formula & space group & theory & lowest q = 0 optical phonon frequency ν_opt (minus sign if imaginary) [1/cm] \\
\hline
ScInO3 & No. 148 & SevenNet-l3i5+D3(BJ) (machine-learned potential) & 135.4 \\
TiMoN2 & No. 164 & DFT (PBE) & 221.8 \\